Simulation summary

tetragonal Sc2RhAg (space group #123) / r2SCAN / Sc 3d contribution to N(EF) in states per eV per Sc atom 0.69 / Rh 4d contribution to N(EF) in states per eV per Rh atom 0.53 / Ag 4d contribution to N(EF) in states per eV per Ag atom 0.073